DFT results

DFT-r2SCAN run on amorphous InGaZnO4, O atom (bonded to 1 In and 2 Zn; 1.62 Å from the defect) at an O vacancy holding two H (charge +2; as one H on metal and a hydroxyl; the missing O was bonded to 1 In, 1 Ga and 1 Zn; nearest metals Ga at 1.8 Å, In at 2.4 Å, Zn at 2.5 Å, Zn at 3.0 Å and Ga at 3.6 Å) (remark: such values missed their lab check; a learned potential made the glass; the sign means little, as η is near 1) finished: ¹⁷O C_Q = 4.26 MHz, asymmetry parameter η of the electric field gradient tensor = 0.91
HSE06 on r²SCAN geometries run on a-In–Ga–Zn–O with cation ratio In:Ga:Zn = 1:4:1, O atom (bonded to 1 In and 2 Ga; 3.75 Å from the defect) at an O vacancy (charge +2; the missing O was bonded to 1 In and 2 Ga; nearest metals Ga at 1.7 Å, Ga at 2.1 Å, In at 2.8 Å, Zn at 3.0 Å and Ga at 3.4 Å) (remark: such values missed their lab check; a learned potential made the glass) finished: ¹⁷O C_Q = 5.50 MHz
DFT-r2SCAN run on a-In–Ga–Zn–O with cation ratio In:Ga:Zn = 1:1:2, O atom (bonded to 2 In and 2 Zn; 3.28 Å from the defect) at an O vacancy (charge 0; the missing O was bonded to 1 Ga and 2 Zn; nearest metals Ga at 1.5 Å, Zn at 1.6 Å, Zn at 2.0 Å, Zn at 3.5 Å and Zn at 3.6 Å) (remark: such values missed their lab check; a learned potential made the glass; the sign means little, as η is near 1) finished: ¹⁷O C_Q = 2.13 MHz, asymmetry parameter η of the electric field gradient tensor = 0.99
HSE06 on r²SCAN geometries run on a-In–Ga–Zn–O with cation ratio In:Ga:Zn = 2:1:1, O atom (bonded to 2 In and 2 Zn; 2.87 Å from the defect) at an O vacancy holding two H (charge 0; as two H on metals; the missing O was bonded to 2 In and 2 Zn; nearest metals Zn at 2.0 Å, In at 2.1 Å, In at 2.2 Å, Zn at 2.5 Å and Zn at 3.4 Å) (remark: such values missed their lab check; a learned potential made the glass) finished: ¹⁷O C_Q = -1.89 MHz
DFT-r2SCAN run on amorphous indium gallium oxide with an atomic In:Ga ratio of 2:1, O atom (bonded to 1 In and 2 Ga; to 1 In and 3 Ga without the defect; 3.64 Å from the defect) at interstitial H (charge -1; as a hydroxyl; nearest metals In at 2.4 Å, In at 2.5 Å, In at 2.6 Å, Ga at 2.8 Å and In at 3.1 Å) (remark: such values missed their lab check; a learned potential made the glass; the structure isn't a minimum in HSE06; it may ionize in a larger cell; metals trap two of the electrons, and in HSE06 such forms are almost never as stable as charge +1) finished: ¹⁷O C_Q = -2.92 MHz, asymmetry parameter η of the electric field gradient tensor = 0.88
LAK on r²SCAN geometries run on amorphous In-Ga-Zn oxide (In:Ga:Zn = 3:1:2), O atom (bonded to 1 Ga and 3 Zn at 1.87 to 2.26 Å), defect-free, quenched sample 5 (remark: such values missed their lab check; a learned potential made the glass) finished: ¹⁷O C_Q = -3.68 MHz
HSE06 on r²SCAN geometries run on a-In–Ga–Zn–O with cation ratio In:Ga:Zn = 3:2:1, O atom (bonded to 2 In, 1 Ga and 1 Zn; 2.67 Å from the defect) at interstitial H (charge -1; as a hydroxyl; nearest metals In at 2.6 Å, In at 2.7 Å, In at 2.9 Å, In at 2.9 Å and Ga at 3.2 Å) (remark: such values missed their lab check; a learned potential made the glass; it may ionize in a larger cell; metals trap two of the electrons, and in HSE06 such forms are almost never as stable as charge +1) finished: ¹⁷O C_Q = -3.19 MHz
DFT-r2SCAN run on a-In–Ga–Zn–O with cation ratio In:Ga:Zn = 1:2:1, O atom (bonded to 1 In and 2 Ga; 2.83 Å from the defect) at an O vacancy holding one H (charge +1; as H on metal; the missing O was bonded to 1 In, 2 Ga and 1 Zn; nearest metals Ga at 1.8 Å, In at 2.0 Å, Ga at 2.5 Å, Zn at 2.6 Å and Ga at 3.7 Å) (remark: such values missed their lab check; a learned potential made the glass) finished: ¹⁷O C_Q = 4.96 MHz, asymmetry parameter η of the electric field gradient tensor = 0.69
LAK on r²SCAN geometries run on a-In–Ga–Zn–O with cation ratio In:Ga:Zn = 2:1:3, O atom (bonded to 2 In and 1 Ga; 3.48 Å from the defect) at an O vacancy (charge +2; the missing O was bonded to 2 In and 2 Zn; nearest metals Zn at 2.5 Å, Zn at 2.5 Å, In at 2.5 Å, In at 3.0 Å and Zn at 3.1 Å) (remark: such values missed their lab check; a learned potential made the glass) finished: ¹⁷O C_Q = 4.87 MHz
LAK on r²SCAN geometries run on amorphous indium gallium oxide with an atomic In:Ga ratio of 1:1, O atom (bonded to 1 In and 2 Ga; 2.55 Å from the defect) at interstitial H (charge -1; as H on metal; nearest metals In at 1.9 Å, In at 2.0 Å, Ga at 2.6 Å, In at 2.9 Å and Ga at 3.4 Å) (remark: such values missed their lab check; a learned potential made the glass; usually not the lowest form at this charge; includes a lasting rearrangement of the glass) finished: ¹⁷O C_Q = 5.28 MHz
HSE06 on r²SCAN geometries run on a-In–Ga–Zn–O with cation ratio In:Ga:Zn = 10:1:1, O atom (bonded to 3 In and 1 Ga; to 2 In and 1 Ga without the defect; 1.96 Å from the defect) at interstitial H (charge -1; as a hydroxyl; nearest metals In at 2.4 Å, In at 2.5 Å, In at 2.5 Å, In at 2.6 Å and In at 3.1 Å) (remark: such values missed their lab check; a learned potential made the glass; it may ionize in a larger cell; metals trap two of the electrons, and in HSE06 such forms are almost never as stable as charge +1; includes a lasting rearrangement of the glass) finished: ¹⁷O C_Q = -1.79 MHz
LAK on r²SCAN geometries run on a-In–Ga–Zn–O with cation ratio In:Ga:Zn = 4:2:3, O atom (bonded to 1 In and 3 Zn; 2.79 Å from the defect) at interstitial H (charge -1; as H on metal; nearest metals In at 1.7 Å, In at 2.4 Å, In at 3.1 Å, Zn at 3.3 Å and Zn at 3.6 Å) (remark: such values missed their lab check; a learned potential made the glass; usually not the lowest form at this charge; the sign means little, as η is near 1) finished: ¹⁷O C_Q = -1.55 MHz
HSE06 on r²SCAN geometries run on amorphous gallium zinc oxide with an atomic Ga:Zn ratio of 1:1, O atom (bonded to 1 Ga and 2 Zn; 3.69 Å from the defect) at an O vacancy holding two H (charge +2; as one H on metal and a hydroxyl; the missing O was bonded to 2 Ga and 1 Zn; nearest metals Ga at 1.7 Å, Ga at 2.1 Å, Zn at 2.2 Å, Zn at 3.3 Å and Zn at 3.5 Å) (remark: such values missed their lab check; a learned potential made the glass) finished: ¹⁷O C_Q = 4.99 MHz
r²SCAN with semicore states run on amorphous In-Ga-Zn oxide (In:Ga:Zn = 4:1:1), O atom (bonded to 3 In and 1 Zn at 2.01 to 2.44 Å), defect-free, quenched sample 4 (remark: such values missed their lab check; a learned potential made the glass) finished: ¹⁷O C_Q = 3.91 MHz
DFT-r2SCAN run on amorphous In-Zn oxide (In:Zn = 1:5), O atom (bonded to 1 In and 3 Zn; 2.84 Å from the defect) at interstitial H (charge +1; as a hydroxyl; nearest metals Zn at 2.3 Å, Zn at 2.4 Å, Zn at 2.4 Å, Zn at 2.5 Å and Zn at 2.9 Å) (remark: such values missed their lab check; a learned potential made the glass; includes a lasting rearrangement of the glass) finished: ¹⁷O C_Q = 2.24 MHz, asymmetry parameter η of the electric field gradient tensor = 0.61
LAK on r²SCAN geometries run on amorphous indium gallium oxide with an atomic In:Ga ratio of 3:1, O atom (bonded to 2 In and 1 Ga; to 3 In and 1 Ga without the defect; 3.62 Å from the defect) at interstitial H (charge -1; as H on metal; nearest metals In at 1.8 Å, In at 2.1 Å, In at 3.1 Å, In at 3.5 Å and In at 3.7 Å) (remark: such values missed their lab check; a learned potential made the glass; usually not the lowest form at this charge) finished: ¹⁷O C_Q = 4.21 MHz